Crystal  Space group  System  Method  Remark  Mean electron effective mass [electron masses]
In6Te2Se3S  Cm  -  PBE+D3(BJ)  doubtful  0.17
SnSSe  Pm  ultrathin sheet, N = 2 layers  PBE+D3  doubtful  0.34
Ca2Ir2S5O  Amm2  -  DFT-PBE  doubtful: the gap is so narrow that the bands may be inverted  0.60
WMoS₂Se₂  Cm  ultrathin sheet, N = 2 layers  optB88-vdW  -  0.45
ordered Al₀.₇₅Ga₀.₂₅As  P-43m  -  DFT-PBE  -  0.14
AlInO₃  R3c  -  DFT-r2SCAN  -  0.32
Sc₂AlN₃  C2/c  -  RPBE  doubtful  0.31
BiSbS₃  Cm  -  r2SCAN+D3(BJ)  -  0.29
La₂YAl₃O₉  P-3m1  -  DFT-PBE  -  0.54
Nb2Se3SBr4  Cm  -  rev-vdW-DF2  doubtful  1.38
GeTiO₄  P312  -  DFT-r2SCAN  -  1.92
ordered Sn₀.₅Si₀.₅O₂  Cmmm  -  TASK  -  0.33
Hf2SiGeO8  Immm  -  mBJ  -  0.49
Cd₄TeSe₂S  P-42m  -  DFT-r2SCAN  -  0.10
RbK₂AgCr₂O₈  P-3m1  -  vdW-DF-cx  doubtful  2.84
YScAlN3  Pmmm  -  DFT (LDA)  doubtful  0.30
Al2Ga4P3As3  P1  -  DFT-PBEsol  doubtful  0.35
HfTiSn₂O₈  P3m1  -  DFT-r2SCAN  doubtful  8.06
ordered GaP₀.₂As₀.₈  R3m  -  optB88-vdW  -  0.04
Y2Ni2BiSb  R3m  -  DFT-r2SCAN  -  0.74
Ga2ScAlSe6  R3  -  DFT-PBE  -  0.13
Y₃Lu₂AlO₉  P31m  -  DFT-r2SCAN  doubtful  1.65
ordered Cd₀.₅Zn₀.₅Cl₂  C2/m  -  PBE+D3(BJ)  -  0.37
Sc₂YInO₆  R3  -  DFT (LDA)  -  0.56